First-principles data

[GGA-PBEsol] tetragonal ordered Cs₀.₅Rb₀.₅F [No. 123]: calculated smallest direct gap = 5.950 eV